Formula; Space group; System; Method; Remark; Result
CaLaFe4Si4; P4/mmm; on the lattice of CaLaFe4Ge4; r2SCAN; -; "D(E) averaged from about 0.2 eV below to about 0.2 eV above EF 0.865 states/eV per atom; Hill-averaged shear modulus GH 48.65 GPa; Hill-averaged Young's modulus 110.2 GPa; C11 160.5 GPa; C12 20.02 GPa; C13 21.01 GPa"
Ti2NbS3Te3; P3m1; -; rev-vdW-DF2; -; formation energy per atom -0.97 eV/atom
Y3MnAl3Ga2; P-62m; -; r2SCAN; -; "D(E) averaged from about 0.2 eV below to about 0.2 eV above EF 0.397 states/eV per atom; degree of spin polarisation around EF -51.94 %; largest single-site spin moment (m_max) 3.370 μ_B"
Be2Ge2P3As; C2, No. 5; -; PBEsol; -; volume per atom 17.8 Å³/atom
Ge2Bi2S5; P-3m1; +2.4% biaxial strain in the (0001) plane; optPBE-vdW; -; volume per atom 25.0 Å³/atom
C6N6O3; P21; +1.5% biaxial strain in the (001) plane; r2SCAN+D3(BJ); doubtful: the cell may not be fully relaxed; electron effective mass m* 2.68 m_0
CrHfCN; P3m1, No. 156; -; HSE06; "not the ground state; doubtful: it includes the strain energy of another functional's geometry"; formation energy per atom -0.27 eV/atom
Ru4O5; Cmcm, No. 63; -; vdW-DF-cx; doubtful: it includes the strain energy of another functional's geometry; formation energy per atom -0.57 eV/atom
Al2Ag2S3Te; C2, No. 5; -; HSE06; -; volume per atom 23.5 Å³/atom
ZnCuS2O8; C2/m, No. 12; -; r2SCAN; -; largest single-site spin moment (m_max) 0.744 μ_B
CdBe4S3Te2; Imm2; +1.12% shear strain between [001] and [100]; LAK; -; harmonic mean of the directional hole effective masses 0.453 m_0
IrCo2Nb; Fm-3m, No. 225; on the lattice of NbCo2Al; AM05+SOC; -; "D(E) averaged from about 0.2 eV below to about 0.2 eV above EF 1.911 states/eV per atom; largest single-site spin moment (m_max) 0.926 μ_B; maximum absolute local orbital moment 0.135 μ_B"
K2I3BrF2; I4mm; -; r2SCAN; -; theoretical direct band gap 1.272 eV
Y4C3; I-43d, No. 220; -; r2SCAN; -; volume per atom 17.5 Å³/atom
Zn6SSe2Te3; Amm2, No. 38; -; Stillinger-Weber (force field); -; bulk modulus B 80 GPa
Sn4InNi2Au; P-3m1, No. 164; -0.5% biaxial strain in the (11-20) plane; r2SCAN; -; "D(E) averaged from about 0.2 eV below to about 0.2 eV above EF 0.392 states/eV per atom; strain energy 0.478 meV per atom; ⟨σ∥⟩ (tension positive) -0.757 GPa"